DFT results

We ran r²SCAN on the Fe13Si2(010) surface (P-1, no. 2) and found that its E_vac − EF is 4.29 eV.